Simulation summary

| Crystal | System | Theory | Remark | Result |
|---|---|---|---|---|
| amorphous InGaZnO4 | O atom (bonded to 1 In, 1 Ga and 2 Zn; 3.43 Å from the defect) at interstitial H (charge +1; as a hydroxyl; nearest metals Zn at 2.4 Å, Zn at 2.5 Å, Zn at 2.6 Å, In at 2.7 Å and Zn at 2.9 Å) | LAK on r²SCAN geometries | such values missed their lab check; a learned potential made the glass; includes a lasting rearrangement of the glass | nuclear quadrupole coupling constant C_Q of ¹⁷O 3.42 MHz |
| amorphous indium zinc oxide with an atomic In:Zn ratio of 5:1 | O atom (bonded to 3 In and 1 Zn at 2.05 to 2.19 Å), defect-free, melt-quenched sample 2 | HSE06 on r²SCAN geometries | such values missed their lab check; a learned potential made the glass | nuclear quadrupole coupling constant C_Q of ¹⁷O -1.61 MHz |
| amorphous In-Ga-Zn oxide (In:Ga:Zn = 3:1:2) | O atom (bonded to 2 In and 1 Zn at 1.92 to 2.10 Å), defect-free, quenched sample 1 | r²SCAN with semicore states | such values missed their lab check; a learned potential made the glass | nuclear quadrupole coupling constant C_Q of ¹⁷O 4.10 MHz |
| amorphous indium gallium zinc oxide with an atomic ratio of In:Ga:Zn = 10:1:1 | O atom (bonded to 4 In; to 3 In without the defect; 3.45 Å from the defect) at interstitial H (charge -1; as a hydroxyl; nearest metals In at 2.6 Å, In at 2.7 Å, In at 2.7 Å, In at 2.8 Å and In at 2.9 Å) | HSE06 on r²SCAN geometries | such values missed their lab check; a learned potential made the glass; it may ionize in a larger cell; metals trap two of the electrons, and in HSE06 such forms are almost never as stable as charge +1 | nuclear quadrupole coupling constant C_Q of ¹⁷O -2.38 MHz |
| amorphous indium gallium zinc oxide with an atomic ratio of In:Ga:Zn = 4:2:3 | O atom (bonded to 2 In, 1 Ga and 1 Zn; 3.42 Å from the defect) at an O vacancy (charge 0; the missing O was bonded to 3 In; nearest metals In at 1.6 Å, In at 2.0 Å, In at 2.2 Å, Ga at 3.0 Å and Zn at 3.2 Å) | r2SCAN | such values missed their lab check; a learned potential made the glass | nuclear quadrupole coupling constant C_Q of ¹⁷O 2.47 MHz; asymmetry parameter of the nuclear quadrupole interaction 0.84 |
| amorphous gallium zinc oxide with an atomic Ga:Zn ratio of 1:2 | O atom (bonded to 1 Ga and 3 Zn; 3.86 Å from the defect) at an O vacancy holding two H (charge +2; as one H on metal and a hydroxyl; the missing O was bonded to 2 Ga and 1 Zn; nearest metals Ga at 1.8 Å, Ga at 1.9 Å, Zn at 2.3 Å, Zn at 2.7 Å and Zn at 3.6 Å) | r2SCAN | such values missed their lab check; a learned potential made the glass | nuclear quadrupole coupling constant C_Q of ¹⁷O 3.61 MHz; asymmetry parameter of the nuclear quadrupole interaction 0.89 |
| amorphous indium gallium zinc oxide with an atomic ratio of In:Ga:Zn = 1:3:2 | O atom (bonded to 2 Ga and 1 Zn; 3.51 Å from the defect) at interstitial H (charge -1; as a hydroxyl; nearest metals Ga at 2.4 Å, In at 2.7 Å, In at 2.8 Å, Ga at 3.1 Å and Zn at 3.4 Å) | r2SCAN | such values missed their lab check; a learned potential made the glass; metals trap two of the electrons, and in HSE06 such forms are almost never as stable as charge +1 | nuclear quadrupole coupling constant C_Q of ¹⁷O 5.81 MHz; asymmetry parameter of the nuclear quadrupole interaction 0.64 |
| amorphous indium gallium zinc oxide with an atomic ratio of In:Ga:Zn = 2:1:1 | O atom (bonded to 1 In, 1 Ga and 1 Zn at 1.83 to 2.08 Å) (the lower in coupling of 2 such), defect-free, melt-quenched sample 5 | r²SCAN with semicore states | such values missed their lab check; a learned potential made the glass | nuclear quadrupole coupling constant C_Q of ¹⁷O 5.31 MHz |
| In2O3 (amorphous) | O atom (bonded to 4 In; 2.63 Å from the defect) at an O vacancy (charge +2; the missing O was bonded to 4 In; nearest metals In at 2.0 Å, In at 2.4 Å, In at 2.5 Å, In at 2.7 Å and In at 3.2 Å) | LAK on r²SCAN geometries | such values missed their lab check; a learned potential made the glass; includes a lasting rearrangement of the glass | nuclear quadrupole coupling constant C_Q of ¹⁷O 1.97 MHz |
| amorphous indium gallium oxide with an atomic In:Ga ratio of 3:1 | O atom (bonded to 3 In and 1 Ga; 3.98 Å from the defect) at interstitial H (charge -1; as H on metal; nearest metals In at 1.9 Å, In at 2.0 Å, Ga at 3.0 Å, In at 3.1 Å and In at 3.4 Å) | HSE06 on r²SCAN geometries | such values missed their lab check; a learned potential made the glass; usually not the lowest form at this charge; includes a lasting rearrangement of the glass | nuclear quadrupole coupling constant C_Q of ¹⁷O -2.71 MHz |
| amorphous indium gallium zinc oxide with an atomic ratio of In:Ga:Zn = 1:1:4 | O atom (bonded to 1 Ga and 3 Zn; 3.69 Å from the defect) at an O vacancy (charge 0; the missing O was bonded to 1 In, 1 Ga and 1 Zn; nearest metals In at 1.9 Å, Zn at 2.0 Å, Ga at 2.0 Å, Zn at 3.2 Å and Zn at 3.3 Å) | HSE06 on r²SCAN geometries | such values missed their lab check; a learned potential made the glass; it may ionize in a larger cell; the sign means little, as η is near 1 | nuclear quadrupole coupling constant C_Q of ¹⁷O 2.39 MHz |
| amorphous indium gallium zinc oxide with an atomic ratio of In:Ga:Zn = 2:3:1 | O atom (bonded to 2 In and 1 Ga; 3.54 Å from the defect) at interstitial H (charge -1; as a hydroxyl; nearest metals Ga at 2.5 Å, Ga at 2.7 Å, In at 2.8 Å, In at 3.0 Å and Ga at 3.2 Å) | LAK on r²SCAN geometries | such values missed their lab check; a learned potential made the glass; it may ionize in a larger cell; metals trap two of the electrons, and in HSE06 such forms are almost never as stable as charge +1 | nuclear quadrupole coupling constant C_Q of ¹⁷O 5.02 MHz |